DFT results

Compound & Case & Method & Distance between the Cu atoms [angstrom] & Shortest Cu–F distance [angstrom] \\
\hline
gaseous [CuF]2 & name: copper monofluoride dimer & ωB97X-D3(BJ) & 2.428 & 1.758 \\